Calculated properties

Q: What does HISS give for PdGe3P2 in P1?
A: The mean density of states in a window of roughly ±0.4 eV centred on E_F is 0.062 states/eV per atom.

Task: estimate the AM05 result for Ga6CuSr in P4/mmm.
Answer: mean density of states in a window of roughly ±0.4 eV centred on E_F 0.238 states/eV per atom